Calculated properties

Within HSE06 on r2SCAN+rVV10 geometries, polar orthorhombic (Pca21) Hf0.5Zr0.5O2 ((011) film with ε_xx = ε_yy = -1% in the film plane, one Hf16Zr16O64 SQS supercell, homogeneous reversal via space group Pbcm, O atoms traversing the cation planes) is found to have a calculated band gap (at the transition state) of 5.8 eV. Ir_{Al} in corundum (aluminum(III) oxide) (charge +3, spin 3/2, about C3 symmetry, nucleus: O with 3 Al at 1.92 to 2.15 Å and 1 Ir at 1.94 Å, 1.94 Å from the atom with the most spin, mean of 3 alike) was studied in r2SCAN on HSE06 geometries, where its quadrupole coupling eQVzz/h of ¹⁷O equals -4.32 MHz and its net spin on the atom (in its Voronoi cell) equals 0.108 electrons. The band of the Ge-S stretch of S bonded to Ge and Hf (mixed with the Hf-S stretch of S bonded to Ge and Hf; one mode per cell) at the reacting site after the step S-H* + HfCl4 → S-HfCl3* + HCl on Ge(100)-(2×1), with one SH and one H on each dimer, and every SH on the same side of the row (1.3 nm² cell) was studied in DFT (PBEsol) (remark: not checked against measurements; the product may have lower forms), where its infrared intensity (per cell, field normal to the surface) equals 14 km/mol. *MoOF4 → *MoF4 + *O on Mo(110) predosed with fluorine to 10.7 atoms nm⁻² (A = 1.12 nm²) was studied in r2SCAN+rVV10//rev-vdW-DF2 (remark: the same calculation in rev-vdW-DF2 missed its lab check on clean surfaces' barriers; the layer rearranges into a higher form than its reference, and a lower one may exist; an adsorbed state may be short-lived; the layer has a lower arrangement that the search missed; the barrier may be far too high, as the top wasn't joined to the reactant; no saddle, as the path falls straight to the products), where its energy of the proposed path's top above the adsorbed reactant equals 0.27 eV. A nearest-neighbor Si_{Hf}–Si_{Hf} pair in o-hafnium(IV) oxide in Pca21 (charge -1, spin 1/2, about C1 symmetry, nucleus: O with 1 Si at 1.67 Å and 2 Hf at 2.05 to 2.24 Å, 1.67 Å from the atom with the most spin) was studied in PBEsol on HSE06 geometries (remark: this charge is never the stable one; the electron may be partly the host's own; the sign means little, as η is near 1), where its quadrupole coupling eQVzz/h of ¹⁷O equals 3.26 MHz. Within LAK on r2SCAN geometries, an H atom (neighbours Zn at 1.63 Å (which has 3 O), In at 2.09 Å (4 O); nearest O at 2.82 and 2.85 Å) at an O vacancy holding two H (charge 0; as two H on metals; the missing O was bonded to 2 In and 2 Zn; nearest metals Zn at 2.1 Å, Zn at 2.1 Å, In at 2.2 Å, In at 2.8 Å and Zn at 3.2 Å) in a-InZnO (In:Zn = 1:5) (remark: such values missed their lab check, which had only other elements; a learned potential made the glass) is found to have a quadrupole coupling C_Q of ²H of 0.060 MHz and a field-gradient asymmetry η of 0.25. Within RPBE//rev-vdW-DF2, SiH2I2 adsorbed on Si-terminated TaSi2(10-12) precovered with 7.9 Br per nm² (1.53 nm² cell) (remark: the same calculation in rev-vdW-DF2 missed its lab check on clean surfaces; the surface itself rearranges; an adsorbed state may be short-lived; it may split as it lands; the layer has a lower arrangement that the search missed; may include a further rebuilding of the surface; it binds differently on the clean surface) is found to have a change in adsorption energy from the clean surface (positive if weaker) of 0.18 eV. a 4-layer stack of InSe in AbbA BaaB AccA CaaC stacking (sites lettered from the bottom, anions in capitals) was studied in optB86b-vdW (remark: not checked against measurements; sensitive to the choice of valence shells), where its interlayer binding energy (per interface) equals 18.61 meV/Å². An O atom (bonded to 2 In, 1 Ga and 1 Zn; 3.41 Å from the defect) at interstitial H (charge +1; as a hydroxyl; nearest metals Ga at 2.4 Å, In at 2.6 Å, Ga at 2.7 Å, Ga at 3.1 Å and Ga at 3.2 Å) in amorphous phase of In-Ga-Zn-O with 3:2:1 cation stoichiometry was studied in r2SCAN meta-GGA (remark: such values missed their lab check; a learned potential made the glass; includes a lasting rearrangement of the glass), where its quadrupole coupling C_Q of ¹⁷O equals -0.75 MHz and its field-gradient asymmetry η equals 0.75. Within HSE06 hybrid DFT, a nearest-neighbor Al_{Sn}–Ta_{Sn} pair in rutile tin(IV) oxide (ground-state configuration in each charge state) (remark: the supercell may bias an open shell's anisotropy; not checked against measurements) is found to have a change in formation energy at a hydrostatic volume change of -1.5% (charge +1, Fermi level at the valence band top) of -175 meV, a change in formation energy at a hydrostatic volume change of +1.5% (charge +1, Fermi level at the valence band top) of 163 meV, a change in formation energy at -2% biaxial strain in the (001) plane (charge +1, Fermi level at the valence band top) of -212 meV, a change in formation energy at +2% biaxial strain in the (001) plane (charge +1, Fermi level at the valence band top) of 145 meV, a change in formation energy at -1% strain under uniaxial stress along [100] (charge +1, Fermi level at the valence band top) of -22 meV and a change in formation energy at +1% strain under uniaxial stress along [100] (charge +1, Fermi level at the valence band top) of 17 meV. Within LAK on r2SCAN geometries, a Zn atom (neighbours O at 2.01, 2.08, 2.11, 2.13, 2.18 and 2.43 Å; nearest metal Ga at 2.77 Å; 3.75 Å from the defect) at an O vacancy (charge +2; the missing O was bonded to 3 In; nearest metals In at 2.5 Å, In at 2.6 Å, In at 3.0 Å, Zn at 3.2 Å and Zn at 3.4 Å) in amorphous phase of In-Ga-Zn-O with 3:1:2 cation stoichiometry (remark: such values missed their lab check; a learned potential made the glass) is found to have a quadrupole coupling C_Q of ⁶⁷Zn of 14.8 MHz and a field-gradient asymmetry η of 0.64. Within HSE06 ΔSCF on r2SCAN geometries, a nearest-neighbor Cl_{C}–Mg_{Si} pair in 4H-carborundum in P63mc (4H polytype, charge -1, on the C site with 4 Si at 1.88 to 1.90 Å and the Si site with 4 C at 1.88 to 1.89 Å, atom: Cl with 3 Si at 2.20 to 2.60 Å and 1 Mg at 2.30 Å, part of the defect) (remark: such values missed their lab check, which had only other elements) is found to have a core-level Cl 2p binding-energy shift (relative to Cl on C's site at charge +3) of -2.11 eV.